acetic acid adsorbed on AlN(10-10), with one NH2 on each top Al and one H on each top N (coverage 1.08 per nm², intact) was studied in r2SCAN+rVV10 (remark: at best metastable, as a reacted form is lower in r2SCAN+rVV10), where its surface deformation energy equals 0.09 eV, its energy cost of distorting the adsorbate from its free geometry to its adsorbed geometry equals 0.15 eV, its E_int between the deformed adsorbate and surface equals -0.93 eV and its nonlocal dispersion component of E_ads equals -0.20 eV.
Within r2SCAN+rVV10, CoCp(CO)2 adsorbed on Si0.5Ge0.5(100), with OH on each dimer's Si and H on its Ge, on alternate sides of the row (coverage 0.82 per nm², intact) (remark: one random arrangement of the alloy) is found to have a surface deformation energy of 0.08 eV, an energy cost of distorting the adsorbate from its free geometry to its adsorbed geometry of 0.00 eV, an E_int between the deformed adsorbate and surface of -0.77 eV and a nonlocal dispersion component of E_ads of -0.34 eV.